Computed values

| Compound | Symmetry | Case | Method | Solution enthalpy ΔH_sol of rhenium [eV] | Solution energy of Re at the solubility limit [eV] | Re solute misfit volume ΔV [Å3] |
|---|---|---|---|---|---|---|
| GaHf₂N | No. 194 | dilute limit of Re doping | r2SCAN | 0.68 | 1.04 | 0.1 |
| Hf4N5 | I4/m | dilute Re solute | r2SCAN | 1.72 | 1.72 | -3.6 |
| rock-salt HfN | Fm-3m | dilute Re solute | r2SCAN | 3.54 | 3.64 | -2.9 |
| Hf₅N₂ | No. 15 | dilute limit of Re doping | r2SCAN | 1.15 | 1.91 | -8.1 |
| V₂B₃ | No. 63 | dilute limit of Re doping | r2SCAN | -0.45 | 0.13 | 1.8 |